Calculated properties

## fluorite-type NpH₂, La_Np, site fraction 1/8
DFT (LDA) results
remark: not the ground state
density of states within about 0.4 eV of the Fermi energy: 1.570 states/eV per atom
spin polarization near the Fermi level: 78.52 %
cell spin magnetic moment: 26.69 μB
maximum site-projected spin moment: 2.927 μB

## Sr₂AuIn₃ (Cm), (010) facet, t_film = 9.7 Å
DFT-r2SCAN results
γ_surf: 0.76 J/m²

## CaAg₅ (F4̄3m)
AM05 results
density of states within about 0.4 eV of the Fermi energy: 0.389 states/eV per atom

## MoIr (P4/mmm), (110) facet, t_film = 9.7 Å
DFT-PBEsol results
electron work function: 4.73 eV

## Pb₄SSe₃ (Pmm2), Cuᵢ×, 32-atom simulation cell, with respect to the elemental phases
PET-OMat-S (machine-learned potential) results
remark: doubtful: it includes the strain energy of another functional's geometry
formation enthalpy: 1.05 eV

## Ti2GeO6 (P42/mnm), (001) surface, 17.6 Å film
HISS results
calculated bandgap: 3.81 eV

## Hf₄Zr₃C₇ (R3m), V_C× (site 5 of 7), 42-atom simulation cell, with respect to the elemental phases
DFT-HSE06 results
remark: doubtful: it includes the strain energy of another functional's geometry
formation enthalpy: 0.82 eV

## MgCo₆Zn₆ (Immm), V_Co× (site 1 of 2), cell size N_atoms = 26
DFT-HSE06 results
density of states within about 0.4 eV of the Fermi energy: 0.242 states/eV per atom
spin polarization near the Fermi level: 15.13 %
cell spin magnetic moment: 19.64 μB
maximum site-projected spin moment: 2.062 μB

## La₂Cu₂O₅ (Pbam), Se_Cu, site fraction 1/8
DFT-r2SCAN results
length of lattice vector a: 5.500 angstrom
lattice parameter b: 10.57 angstrom
c-axis length: 3.886 angstrom
relative variation of the volume per atom: 1.560 %

## HfTi₄N (P1̄), V_Ti× (13-fold site), cell size N_atoms = 36
DFT-r2SCAN results
mean outward NN displacement Δr around the defect: 0.073 angstrom
maximum atomic displacement in the host lattice: 0.116 angstrom

## Sb₄STe₅, isolated sheet
BLYP results
remark: doubtful
electron affinity χ: 3.78 eV

## LiMn₃S₄F₂ (P3̄m1), Sn_Mn (next to 3 F and 3 S), site fraction 1/9
r2SCAN+rVV10 results
density of states within about 0.4 eV of the Fermi energy: 0.236 states/eV per atom
spin polarization near the Fermi level: 66.83 %
cell spin magnetic moment: 33 μB
maximum site-projected spin moment: 4.401 μB